Simulation summary

compound & space group & method & result & observed \\
\hline
zinc blende indium monophosphide & F4̄3m & DFT (LDA) & hole eff. mass (directional harmonic avg.) 0.114 m0; Hill shear modulus 33.91 GPa; modulus of elasticity (Hill average) 87.78 GPa; elastic stiffness constant C11 100.2 GPa; elastic stiffness constant C12 56.54 GPa & hole mass 0.6 m_e (300 K), shear modulus 36.5 GPa (zincblende, isotropic polycrystal average), Young's modulus 92 GPa (zincblende, single crystal, 300 K, any direction within (111) plane, derived from measured elastic constants, ultrasound velocity), C11 102.2 GPa (zinc-blende, single crystal, 298 K, average of three measurements, ultrasound velocity), C12 57.6 GPa (single crystal, 298 K) \\
Al1 As2 B1 & P4̄m2 & DFT (r2SCAN) & hole eff. mass (directional harmonic avg.) 0.232 m0 & - \\